Computed values

Sn substituting for Al at the (101)[010] symmetric tilt grain boundary in θ-CuAl2, 4.34 solute atoms per nm² by r2SCAN + Landauer transport (remark: this method missed its lab check on pure metals' clean boundaries; a lower structure of the clean boundary exists; may not be converged) → change in specific resistance relative to the clean grain boundary 0.088 fΩ m², area-specific resistance 0.756 fΩ m², average reflection probability R 42.5 %, areal Landauer conductance 0.5616 ×10¹⁵ S/m²
a-InGaZnO (In:Ga:Zn = 2:1:1), O atom (bonded to 3 In; to 4 In without the defect; 2.24 Å from the defect) at an O vacancy (charge 0; the missing O was bonded to 3 In and 1 Ga; nearest metals In at 1.5 Å, In at 1.9 Å, Ga at 2.4 Å, In at 2.8 Å and Zn at 3.2 Å) by LAK on r2SCAN geometries (remark: such values missed their lab check; a learned potential made the glass; includes a lasting rearrangement of the glass) → ¹⁷O quadrupolar coupling constant C_Q 3.78 MHz
reaction Ti(CH3CH(CH3)O)3(NH3)* → Ti(CH3CH(CH3)O)2(NH3)* + CH3CH(CH3)O* on N/Ti-terminated TiN(100) by r2SCAN+rVV10//rev-vdW-DF2 (remark: this method puts whole depositions too far uphill) → ΔE_rxn (species adsorbed separately) 0.96 eV
AbC/AcB structure of antiparallel (AP) bilayer PtS2, site order bottom to top, uppercase = anion, E_ext = D/ε0 along +z (up), fixed ions by HSE06 on r2SCAN+rVV10 geometries (remark: not checked against measurements) → theoretical energy band gap for an external field strength of -2 V/nm 1.904 eV, theoretical energy band gap for an external field strength of 0 V/nm 1.944 eV, theoretical energy band gap for an external field strength of 2 V/nm 1.944 eV
β-Si3N4(0001) with 6.0 F and 6.0 NH per nm², reaction Si* + F* + HCl(g) → SiCl* + HF(g) at a top Si atom (originally bonded to 3 N and 1 F), 1.50 nm² cell by HSE06-D3(BJ)//r2SCAN+rVV10 (remark: not checked against measurements) → ligand-uptake reaction energy 0.48 eV
yttrium-doped wurtzite Ga0.75Sc0.25N (2.08% of cation sites), zero stress, one Ga35Sc12YN48 special quasirandom structure (SQS) by r2SCAN+rVV10 → N effective coordination number 3.9, mean bond length around N 1.983 Å
a single Mo adatom on one layer of pseudomorphic Nb on Mo(110) by RPBE (remark: not checked against measurements; the added element's arrangement is assumed) → hopping diffusion barrier E_hop along the lowest-barrier direction 0.319 eV
gadolinium-doped wurtzite AlN (4.17% of cation sites), zero stress, one Al46Gd2N48 special quasirandom structure (SQS) by LDA (remark: the same calculation in r2SCAN+rVV10 missed its lab check) → high-frequency dielectric constant perpendicular to the c axis 4.65, ε_zz^∞ (z ∥ c) 4.84